| formula | space group | case | method | remark | result |
|---|---|---|---|---|---|
| Ba2SrCa7Zn2 | I4mm | - | GGA-PBEsol | - | formation enthalpy -0.03 eV atom⁻¹ |
| monoclinic BiSAt | P2_1/m, No. 11 | uniaxial [100] strain of +4.5%, laterally clamped | HSE06+D3(BJ) | without LO-TO splitting | maximum zone-center phonon frequency (no LO-TO splitting) 258 1/cm |
| orthorhombic K4IBrCl2F4 | Amm2, No. 38 | - | r²SCAN | - | cell parameter a 5.410 Å; lattice parameter b 5.413 Å; unit-cell edge length c 19.70 Å; mass per unit volume 2.937 g/cm^3; average nearest-neighbor distance 2.446 Å; minimum distance from Cl to its nearest neighbors 2.229 Å |
| CuSi | Immm | at 5 GPa | HSE | without LO-TO splitting | maximum zone-center phonon frequency (no LO-TO splitting) 458 1/cm |